We ran DFT (LDA) on ZrSnS2Te2 (P-3m1) and found that its DOS near EF (about ±0.2 eV) is 0.232 states/eV per atom.
We ran vdW-DF-cx on Ir7Zn (Fm-3m) (remark: doubtful) and found that its DOS near EF (about ±0.2 eV) is 0.751 states/eV per atom.
We ran DFT (LDA) on niccolite (NiAs) (+2.25% biaxial (0001) strain at constant perpendicular cell length) and found that its DOS near EF (about ±0.2 eV) is 0.623 states/eV per atom, its mean Fermi speed is 5.185 10⁵ m/s, its energy difference ΔE with respect to the unstrained lattice is 14.26 meV/atom and its average in-plane stress (tensile positive) is 7.244 GPa.
We ran hybrid DFT (HSE06) on Hf3Sn (No. 223) and found that its DOS near EF (about ±0.2 eV) is 1.013 states/eV per atom.
When Sc4SnTe3 (No. 221) (in the unit cell of Sc4GeTe3) is calculated with WC, the DOS near EF (about ±0.2 eV) is 0.455 states/eV per atom.
We ran DFT (r2SCAN) on ZrVW (No. 74) (uniaxially strained by +1.2% along [001]) and found that its DOS near EF (about ±0.2 eV) is 1.199 states/eV per atom, its energy difference ΔE with respect to the unstrained lattice is 0.782 meV/atom and its uniaxial stress σ (positive in tension) is 1.376 GPa.
We ran PBEsol+SOC on Mn2ZnC (No. 166) and found that its DOS near EF (about ±0.2 eV) is 0.598 states/eV per atom, its maximum local spin moment is 2.223 Bohr magnetons and its largest magnitude of the atomic orbital moment μL is 0.023 Bohr magnetons.
When AlB2-type MoB2 (uniaxially strained by +1% along [1-100]) is calculated with HISS, the DOS near EF (about ±0.2 eV) is 0.388 states/eV per atom, the mean Fermi speed is 8.048 10⁵ m/s, the energy difference ΔE with respect to the unstrained lattice is 0.871 meV/atom and the uniaxial stress σ (positive in tension) is 3.591 GPa.
When Hf2ZrSe4Te2 (No. 8) is calculated with rev-vdW-DF2, the DOS near EF (about ±0.2 eV) is 0.186 states/eV per atom.
When Sr2In6Cd (No. 164) is calculated with hybrid DFT (HSE06), the DOS near EF (about ±0.2 eV) is 0.378 states/eV per atom.
We ran DFT (PBEsol) on NbV5 (No. 65) (biaxial ε∥ = -1%, (001) plane) and found that its DOS near EF (about ±0.2 eV) is 1.667 states/eV per atom, its energy difference ΔE with respect to the unstrained lattice is 2.445 meV/atom and its average in-plane stress (tensile positive) is -2.911 GPa.
When MnN2Se2 (No. 164) (biaxial ε∥ = +3%, (0001) plane) is calculated with DFT (LDA), the DOS near EF (about ±0.2 eV) is 0.204 states/eV per atom, the spin polarization near EF is -60.65 % and the maximum local spin moment is 2.941 Bohr magnetons.
When ordered Nb3Al0.5Ga0.5 (No. 200) (in the unit cell of Nb6AlSn) is calculated with mBEEF, the DOS near EF (about ±0.2 eV) is 1.369 states/eV per atom.
When SnSi8C (No. 160) (at a pressure of 9 GPa) is calculated with DFT (LDA), the DOS near EF (about ±0.2 eV) is 0.160 states/eV per atom.
When IrBr2I2 (No. 65) is calculated with HSE06+D3(BJ), the DOS near EF (about ±0.2 eV) is 0.698 states/eV per atom.
When TiRh (No. 123) is calculated with DFT (r2SCAN) (remark: doubtful: the average over energy may be far from the value at the Fermi level itself, and can even change the other way), the DOS near EF (about ±0.2 eV) is 1.173 states/eV per atom.
When β-Ta2N is calculated with HSE12, the DOS near EF (about ±0.2 eV) is 0.233 states/eV per atom.
When UCoGa5 (No. 123) (uniaxially strained by +3% along [001]) is calculated with MS-B86bl, the DOS near EF (about ±0.2 eV) is 0.733 states/eV per atom.
We ran DFT (r2SCAN) on Heusler FeCo2In (No. 225) and found that its DOS near EF (about ±0.2 eV) is 0.673 states/eV per atom, its mean Fermi speed is 3.611 10⁵ m/s, its spin polarization near EF is -49.22 %, its G_Hill is 73.84 GPa, its Young's modulus (Voigt–Reuss–Hill average) is 192.3 GPa and its C11 is 220.6 GPa.
We ran DFT (PBEsol) on Ag2IrBr6 (No. 225) and found that its DOS near EF (about ±0.2 eV) is 0.660 states/eV per atom.
We ran DFT (LDA) on C40 TiSi2 (No. 180) (biaxial ε∥ = +2%, (10-10) plane) and found that its DOS near EF (about ±0.2 eV) is 0.413 states/eV per atom, its energy difference ΔE with respect to the unstrained lattice is 13.47 meV/atom and its average in-plane stress (tensile positive) is 7.788 GPa.
We ran HISS on La4Ag5Au (No. 38) and found that its DOS near EF (about ±0.2 eV) is 0.673 states/eV per atom.
When TaMo6Cr (No. 65) is calculated with WC, the DOS near EF (about ±0.2 eV) is 0.616 states/eV per atom.
When Nb3Ag2 (P63/mmc) is calculated with MS0, the DOS near EF (about ±0.2 eV) is 0.782 states/eV per atom.